First-principles data

We ran GGA-PBEsol on P GB diffusion in fcc Ir (along the Σ7 (321)[-111] symmetric tilt GB) (remark: the same calculation in r2SCAN missed its lab check) and found that its ΔE_seg (reference: most stable solute site in bulk Ir, negative = segregation favored) is -1.94 eV.